Sr-La-Au compound Sr₂LaAu₂ [P4/mbm]
functional: r²SCAN
states at the Fermi level: 0.89 per eV per atom

nickel platinum silicide (NiPt₃Si₄) [P2₁/m]
functional: r²SCAN
states at the Fermi level: 0.25 per eV per atom

Cl5 F1 Rb6 [C2/m]
functional: r²SCAN+rVV10
volume: 32.6 Å³ per atom

Ni-Au-Zn compound NiAu₆Zn₂ [C2/m]
functional: r²SCAN
states at the Fermi level per eV per atom of its element (Ni 3d): 0.81
states at the Fermi level per eV per atom of its element (Au 5d): 0.068
states at the Fermi level per eV per atom of its element (Zn 3d): 0.005

Sc2Mn3Co [Cmcm]
functional: r²SCAN
states at the Fermi level per eV per atom of its element (Sc 3d): 0.66
states at the Fermi level per eV per atom of its element (Mn 3d): 0.49
states at the Fermi level per eV per atom of its element (Co 3d): 0.44

CuPd3O6 [Cmmm]
functional: r²SCAN
net moment: 0.00 μB per atom

FrMnInF6 [Imma]
functional: r²SCAN+U
field gradient Vzz (In): 6.92 ×10²¹ V/m²
field gradient's asymmetry (In): 0.47
quadrupole coupling size (In): 129 MHz
highest NQR line (In): 21.1 MHz

barium indium phosphide (BaIn₂P₂) [P2₁/c]
functional: r²SCAN+rVV10
mean Bader charge (Ba): 1.40 e
mean Bader charge (In): 0.54 e
mean Bader charge (P): -1.24 e

Fe3Al9Si [P63/mmc]
functional: r²SCAN
states at the Fermi level: 0.41 per eV per atom

Y-Ni-Al compound YNi₂Al₂ [P4/nmm]
functional: r²SCAN
absorption of a small sphere in water (400 to 700 nm): 26 μm²/μm³
absorption of a small sphere in water (700 to 1350 nm): 6.0 μm²/μm³

K2CeAg2Se4 [C2/m]
functional: r²SCAN+rVV10
volume: 26.5 Å³ per atom

Mg-Ag-Al compound Mg₅Ag₄Al [P4/mmm]
functional: r²SCAN
volume: 18.2 Å³ per atom

Y-Zn-Al compound Y₂Zn₆Al [C2/m]
functional: r²SCAN
states at the Fermi level per eV per atom of its element (Y 4d): 1.05
states at the Fermi level per eV per atom of its element (Zn 3d): 0.010
states at the Fermi level per eV per atom of its element (Al 3p): 0.24

Fe1 Ge1 O4 Zn1 [P4₁22]
functional: r²SCAN+U
electrons per atom (filled shells, Ge 4p): 0.9
band centre from the valence band top (filled shells, Ge 4p): -6.52 eV
electrons per atom (filled shells, O 2p): 5.2
band centre from the valence band top (filled shells, O 2p): -4.63 eV

lithium uranium fluoride (LiUF₅) [I4₁/a]
functional: r²SCAN+U
hole mass (in the ab plane): 21 m_e
hole mass (along c): 42 m_e

ZrS₃ (zirconium trisulphide) [Cmcm]
functional: r²SCAN+rVV10
mean Bader charge (Zr): 2.12 e
mean Bader charge (S): -0.71 e

BaPdO(AsO4) [C2/c]
functional: r²SCAN
remark: Some of its fitted couplings may be false, so none of these values can be relied on
mean spins with what they induce (Pd): 0.20 μB

Cr-Mn-Rh compound Cr₄MnRh₁₅ [P4/mmm]
functional: r²SCAN
volume: 13.6 Å³ per atom

sodium europium telluride (NaEu₂Te₃) [C2/c]
functional: r²SCAN+rVV10
computed band gap with spin-orbit coupling: 0.00 eV

MgTeO₃ (magnesium tellurite) [Pnma]
functional: r²SCAN
nearest neighbours (Te–O): 1.89 Å
nearest neighbours (Mg–O): 2.08 Å

Sr-Ga-Al compound SrGa₂Al₂ [P4/nmm]
functional: r²SCAN
field gradient Vzz (Sr): 1.77 ×10²¹ V/m²
field gradient's asymmetry (Sr): 0.00
quadrupole coupling size (Sr): 13.0 MHz
highest NQR line (Sr): 2.17 MHz

calcium palladium silicide (CaPdSi) [Pnma]
functional: r²SCAN
daylight through a 10 nm film: 49 %
width of hyperbolic range: 0.00 eV
mean interband ε2 from 800 to 2500 nm: 33

aluminum chromium sulfide (Al₃CrS₆) [R3]
functional: r²SCAN
hole mass (in the ab plane): 1.4 m_e
hole mass (along c): 1.4 m_e

thallium thorium tin sulfide (Tl₂ThSnS₄) [P2/m]
functional: r²SCAN+rVV10
energy above hull: 49 meV/atom
cohesive energy: 4.48 eV/atom
density: 6.67 g/cm³
formation energy with spin-orbit coupling: -1.084 eV/atom